DFT results

Crystal, Symmetry, Functional, Remark, Mixing energy relative to Mg₂Pt₅P₂ and Mg₂Pt₅As₂ in the P4/mmm structure [meV/atom]
Mg₂Pt₅AsP, "P4mm, #99", HSE03, doubtful: it includes the strain energy of another functional's geometry, 3.14